DFT results

[PW91] TiCrCo4 (F-43m), -1.5% biaxial strain in the (001) plane: magnetic moment per atom = 1.26 Bohr magnetons per atom
[PBE] Ba₂RuSnO₆ (C2/m), using the Sr₂RuSnO₆ cell parameters: magnetic moment per atom = 0.20 Bohr magnetons per atom
[LDA (VWN)] CoI₂ (cobalt(II) iodide) (P3̄m1): magnetic moment per atom = 0.33 Bohr magnetons per atom
[PBEsol] Cr₂VAs₂I₂ (C2/m), -1% biaxial strain parallel to (001): magnetic moment per atom = 1.25 Bohr magnetons per atom
[LDA] Co₂Au₃In₃ (P3m1): magnetic moment per atom = 0.32 Bohr magnetons per atom
[LDA] Ru2NiCo (R-3m): magnetic moment per atom = 0.18 Bohr magnetons per atom
[PBE] Fe12Co10ZnB6 (Fm-3m): magnetic moment per atom = 1.28 Bohr magnetons per atom
[PBE+U] Li₂Zr₂MnF₁₄ (C2/m): magnetic moment per atom = 0.17 Bohr magnetons per atom
[PBE] CuFe5Pt2 (Cmmm): magnetic moment per atom = 1.83 Bohr magnetons per atom
[vdW-DF2] L12 Fe₃Ga, AFM, alternating (111) planes: magnetic moment per atom = 0.00 Bohr magnetons per atom
[r2SCAN] KFe₂BiAs (I4mm), +1.5% biaxial strain parallel to (100): magnetic moment per atom = 0.85 Bohr magnetons per atom
[PBEsol] CaCu5-type ThNi₅: magnetic moment per atom = 0.16 Bohr magnetons per atom